Calculated properties

We ran DFT (r2SCAN) on PdTeO4 (space group Pbcn) and found that its average Bader volume of Pd is 14.0 Å^3, its average Bader volume of Te is 9.2 Å^3 and its average Bader volume of O is 12.2 Å^3.

We ran DFT (r2SCAN) on CaSc2S4 (space group Fd-3m) and found that its bulk elastic modulus is 69 GPa.